Computed values

bare ruthenium(0001), reaction [C2H5O]* + HfCp(NMe2)3 → NMe2* + [C2H5O]Hf(C5H5)(NMe2)2 (HfCp(NMe2)3 = (cyclopentadienyl)tris(dimethylamido)hafnium) at a full inhibitor layer of ethanol (bound by EtOH → C2H5O* + ½ H2; 5.7 per nm²), less one molecule per cell,, 1.57 nm² of surface per supercell by r2SCAN+rVV10 (remark: not checked against measurements) → energy change of reaction from isolated reactants to adsorbed products -0.48 eV
bare Mo(110), reaction MoCl5 → MoCl4* + Cl* at a full inhibitor layer of p-toluidine (bound by toluidine → C7H8N* + ½ H2; 2.0 per nm²), 1.54 nm² cell by r2SCAN+rVV10 (remark: not checked against measurements; the inhibitors move aside, over an unknown barrier) → energy change of reaction from isolated reactants to adsorbed products -2.93 eV